Calculated properties

Compound & Symmetry & Method & Remark & Highest spin magnetic moment among all atomic sites [μ_B] \\
\hline
HfMn4Al & F-43m & PBEsol & doubtful & 0.197 \\